We ran DFT-r2SCAN on the (10-11) face of PtMgSr3O6 (R-3c) (outermost layer Sr, subsurface O, from the bulk band edges) and found that its E_vac − E_VBM is 4.0 eV.
We ran DFT-r2SCAN on the (0 0 1) face of CuCoP2O8 (P21/m) (outermost layer O, subsurface P, from the bulk band edges) (remark: The electron affinity lies outside the usual range, so it may be wrong) and found that its E_vac − E_VBM is 9.2 eV.
We ran DFT-HSE06 on the (0 1 0) face of ScBiO4 (P2/c) (outermost layer 2 O, subsurface Bi, from the bulk band edges) and found that its E_vac − E_VBM is 8.3 eV.
When the (1 0 -1) face of C7H3NO4Pb (P21/c) (outermost layer H (out of OH2), subsurface O (out of CO), CH, C, O, a half layer of Pb2C4, O, C (out of CO), C, OH (out of OH2) and N, from the bulk band edges) is calculated with r2SCAN+rVV10, the E_vac − E_VBM is 6.2 eV.
We ran DFT-r2SCAN on the (0 0 1) face of CdMgS2 (P-4m2) (outermost layer a half layer of Cd, subsurface S and Cd, from the bulk band edges) and found that its E_vac − E_VBM is 6.0 eV.
When the (0 0 1) face of CuCaF4 (I4/mcm) (outermost layer a half layer of Cu, subsurface 2 F, from the bulk band edges) is calculated with DFT-HSE06, the E_vac − E_VBM is 9.3 eV.
When the (101) surface of AgCuIn2Se4 (I-4) (ending in Se over In, Se and In, from the bulk band edges) is calculated with r2SCAN+rVV10, the E_vac − E_VBM is 5.3 eV.
We ran DFT-r2SCAN on the (2 1 0) face of rock-salt ScN (outermost layer ScN, subsurface ScN, from the bulk band edges) and found that its E_vac − E_VBM is 3.7 eV.